a single Cu adatom on Al(111) with Si in a quarter of its top layer by r2SCAN+rVV10 (remark: the adatom is metastable, as it's lower once it enters or rearranges the surface; it's partly embedded in the top layer; the added element's arrangement is assumed) => energy change for site exchange with a surface atom -0.648 eV